DFT results

When C diffusion along the coincidence interface of Rh(111) with Si-terminated 3C-SiC(111) (matched at 4:3 surface cells, rotated by 30°, SiC strained by 0.7% and 0.7%) is calculated with r2SCAN meta-GGA (remark: this method missed its lab check; an idealized interface), the energy of the segregated solute minus that at its most stable site in bulk Rh is -0.39 eV.
We ran r²SCAN+rVV10 on an isolated slab with 6 metal-atom layers built from bulk antipolar Pbca HfO<sub>2</sub> in the (010) orientation (indexed on a 10.0 × 5.2 × 5.0 Å cell, bare) (remark: not checked against measurements) and found that its E<sub>surf</sub> (mean of both faces) is 2.23 J/m^2, its E − E(bulk monoclinic P21/c) is 606.9 meV per cation, its energy of the parent bulk crystal relative to the bulk monoclinic (P21/c) phase is 24.0 meV per cation and its vacuum-level difference ΔE<sub>vac</sub> between the two sides (absolute value) is 0.00 eV.
We ran optB88-vdW//rev-vdW-DF2 on the surface reaction CH<sub>3</sub>CH_ads → CH<sub>3</sub>_ads + CH_ads over Pt(111) (remark: not checked against measurements) and found that its reaction energy with each species adsorbed separately is -0.35 eV.
We ran DD-RSH-CAM on W at an interstitial site in corundum-type Ga<sub>2</sub>O<sub>3</sub> (remark: a lower state may be missing; spin-orbit coupling matters here, and is left out; less sure for a partly filled d or f shell; the host's gap may be too wide; this method missed its lab check) and found that its triple donor level (2+/3+) above E<sub>v</sub> is 4.01 eV and its triple donor level (2+/3+) below E<sub>c</sub> is 1.89 eV.
When Gd,Ta-codoped polar orthorhombic ZrO<sub>2</sub> (Pca2₁) with 12.5% Gd and 12.5% Ta on the cation sites (stress-free, one quasi-random Zr24Gd4Ta4O64 cell) is calculated with r²SCAN+rVV10 (remark: not checked against measurements), the cell length a is 5.288 angstrom, the b is 5.087 angstrom and the lattice constant c is 5.110 angstrom.
When a Ga atom (bonded to 5 O at 1.87 to 2.08 Å) in amorphous ternary oxide containing gallium and zinc in a mole ratio of 1 to 2 (defect-free, quenched sample 1) is calculated with r²SCAN with semicore states (remark: such values missed their lab check; a learned potential made the glass), the ⁷¹Ga NMR quadrupolar coupling parameter C_Q is -11.9 MHz.
We ran BEEF-vdW on rescaled rev-vdW-DF2 geometries on the ScSi(010) slab with one F atom substituted at the Si site 2.1 Å below its Sc-terminated surface (axes c < a < b, F relaxes off the site) (remark: the same calculation in rev-vdW-DF2 missed its lab check on pure metals) and found that its formation energy of substitutional F on the Si site relative to HF(g) − 1/2 H<sub>2</sub>(g) and Si(s) is 0.17 eV and its impurity segregation energy, E(this site) − E(same site type 5.4 Å deep) is -0.16 eV.
We ran rev-vdW-DF2 on the copper (111) surface with adsorbed NH<sub>2</sub> (0.9 nm² cell) and found that its work function of the adsorbate-covered surface at 1.1 per nm² is 4.60 eV, its adsorbate Bader charge, averaged over the adlayer, at 1.1 adsorbates/nm² is -0.40 e, its work function of the adsorbate-covered surface at 4.4 per nm² is 3.81 eV, its adsorbate Bader charge, averaged over the adlayer, at 4.4 adsorbates/nm² is -0.44 e, its work function of the adsorbate-covered surface at 6.7 per nm² is 3.51 eV and its adsorbate Bader charge, averaged over the adlayer, at 6.7 adsorbates/nm² is -0.45 e.
When the reaction O-[C3H9Si]* + GaCl3 → O-GaCl2* + [C3H9Si]Cl at a full inhibitor layer of (dimethylamino)trimethylsilane (bound by SiMe3(NMe2) + H* → SiC3H9* + C2H7N; 2.7 per nm²), less one molecule per cell, on a-Al<sub>2</sub>O<sub>3</sub> (7.2 OH/nm²) (1.11 nm² cell) is calculated with r²SCAN+rVV10 (remark: one patch of a glass that a learned potential made; the slab has a lower form), the net Bader charge of the reacting O atom at the TS is -1.49 e, the net Bader charge of the reacting Si atom at the TS is 2.91 e, the net Bader charge of the reacting Ga atom at the TS is 1.74 e and the net Bader charge of the reacting Cl atom at the TS is -0.67 e.
When the gas-phase reaction Ga(Me-amd)3 + H2O → Ga(OH)(Me-amd)2 + HMe-amd (Me-amd: N,N'-dimethylacetamidinato) is calculated with PBE0-D3(BJ) (remark: not checked against measurements), the reaction enthalpy at 298 K is 4.4 kJ/mol and the ΔS(298 K, 1 bar) for the reaction is 33 J/(mol K).
We ran r²SCAN+rVV10 on the initially bare NiSi(010) surface (Pnma, shortest axis b) at an adsorbed Cl coverage of 14.2 nm⁻² (1.13 nm² cell) (remark: a rebuilt layer, which a real surface needn't reach; from a provisional projection; the starting surface has a lower form) and found that its mean ICOHP for Cl-Si pairs where the added Cl binds to 1 Si is -7.26 eV and its ICOBI_avg (Cl–Si) for added Cl with 1 Cl–Si bonds is 0.88.
We ran HSE06-D3(BJ)//r²SCAN+rVV10 on the reaction H* + H* → H2(g) (recombinative desorption) at the two atoms of one dimer (Si-H and Si-H) on H-covered Si(001)-(2×1) having one P atom as the nearest non-bonded neighbour of the reaction site among equivalent top-layer sites (no H on P, 2.36 nm² cell) (remark: not checked against measurements) and found that its reaction energy to the separated products is 2.18 eV, its ΔE<sub>r</sub> to the adsorbed product state, prior to desorption is 2.10 eV and its energy needed to release the adsorbed product into the gas phase is 0.08 eV.
When WYC<sub>2</sub> (space group Pnma, #62) (r2SCAN structure, axes b < a < c) is calculated with r²SCAN + spin-orbit coupling + Boltzmann transport with a constant mean free path (remark: the same calculation in r2SCAN missed its lab check; the mean Hall coefficient's sign depends on the scattering that is assumed; so anisotropic that a polycrystal's value can lie far from the mean), the Hall carrier concentration n<sub>H</sub> at 295 K (from the magnitude of the mean R<sub>H</sub>) is 2.82 ×10²² cm⁻³ and the ratio of Hall mobility to mean free path (in nm) at 295 K is 0.969 cm² V⁻¹ s⁻¹.
We ran PBE0-D3(BJ)//ωB97X-D3(BJ) on the gas-phase dissociative ionization e⁻ + V(O)Me → VO + CH3⁺ + 2 e⁻ (remark: not checked against measurements) and found that its minimum energy thermochemically required for the reaction at 0 K is 12.18 eV.
When an O atom (bonded to 2 In and 2 Zn; to 2 In, 1 Ga and 1 Zn without the defect; 3.61 Å from the defect) at an O vacancy (charge 0; the missing O was bonded to 2 Ga and 1 Zn; nearest metals Zn at 1.5 Å, Ga at 1.5 Å, Ga at 2.6 Å, In at 3.3 Å and In at 3.8 Å) in reduced-density amorphous InGaZnO<sub>4</sub> (ρ = 5.24 g cm⁻³) is calculated with HSE06 on r²SCAN geometries (remark: such values missed their lab check; a learned potential made the glass; includes a lasting rearrangement of the glass), the ¹⁷O quadrupole coupling constant (C_Q) is 3.15 MHz.
When c-In<sub>2</sub>O<sub>3</sub> (S6-symmetric In site) is calculated with r2SCAN meta-GGA, the minimum principal value of the onsite force-constant tensor Φ<sub>ii</sub> of the indium atom is 10.5 eV/Å², the intermediate principal on-site spring constant k<sub>mid</sub> of indium is 19.1 eV/Å² and the largest eigenvalue of the on-site force-constant matrix of In is 19.1 eV/Å².
When an O atom (bonded to 3 In and 1 Zn; 2.97 Å from the defect) at an O vacancy (charge +2; the missing O was bonded to 3 In; nearest metals In at 2.2 Å, In at 2.4 Å, In at 2.6 Å, In at 3.2 Å and Zn at 3.3 Å) in amorphous ternary oxide containing indium and zinc in a mole ratio of 2 to 1 is calculated with HSE06 on r²SCAN geometries (remark: such values missed their lab check; a learned potential made the glass), the ¹⁷O quadrupole coupling constant (C_Q) is -2.42 MHz.
When the gas-phase dissociation Ti(NH2)(NMe2) → Ti(NMe2) + NH2 is calculated with r²SCAN-D4//ωB97X-D3(BJ) (remark: not checked against measurements; a structure keeps a stray imaginary mode; a ground state's spin is unsure), the bond dissociation energy at 0 K is 4.01 eV.
We ran ωB97X-D3(BJ) on gaseous SiF3(OAc)⁻ (doublet, anion of: (acetato)trifluorosilane) and found that its zero-point energy is 1.639 eV.
When gaseous BCl(OH)2 (name: chlorodihydroxyborane) is calculated with ωB97X-D3(BJ), the Hirshfeld charge of the boron atom is 0.27 e, the Hirshfeld charge of the chlorine atom is -0.13 e and the Hirshfeld charge on each OH ligand is -0.07 e.
We ran r²SCAN+rVV10 on polar orthorhombic (Pca21) Hf0.5Zr0.5O2 with Si on 6.25% of the cation sites ((001) film at -3% biaxial strain, one quasi-random Hf15Zr15Si2O64 cell, single domain, axis 1 the long one and 3 along the polarization as counted from fluorite) (remark: not checked against measurements; functionals disagree widely) and found that its effective d<sub>33</sub> of a film clamped by its substrate, along the film normal is -0.23 pm/V.
We ran RPBE//r²SCAN+rVV10 on the reaction Cl(g) → Cl(surface) on Cl/AlN(10-10) with 2.2 Cl atoms nm⁻² adsorbed on the originally clean surface (0.93 nm² cell) (remark: not checked against measurements) and found that its ΔE<sub>r</sub> averaged over coverage from 0 to this value is -2.69 eV.
We ran PBE0-D3(BJ)/SMD//B3LYP-D4 on water attack on cluster-modeled GaAs (Ga(OH)<sub>2</sub>(H<sub>2</sub>O)-AsH<sub>2</sub>) with Ga-As bond rupture in aqueous solution (no further explicit waters, etchant at 1 mol/L, hydrolysis) (remark: this method missed its lab check; no saddle was found, so a constrained structure stands in for it; includes the metal's uptake of water; the metal may hold too few waters) and found that its Gibbs energy at 25 °C of the second transition state, where the gallium–arsenic bond breaks, referenced to infinitely separated reactants is 78.6 kJ/mol.
We ran ωB97M-V//PBE0-D3(BJ) on the gas-phase reaction InH2(CF3) → InH + CHF3 (remark: not checked against measurements) and found that its H<sub>TS</sub> − H<sub>reactants</sub> at 298 K, single step is 233.1 kJ/mol, its ΔG‡ (298 K, 1 bar), one step is 232 kJ/mol, its ΔG‡ (500 K, 1 bar), one step is 231 kJ/mol and its ΔG‡ (700 K, 1 bar), one step is 231 kJ/mol.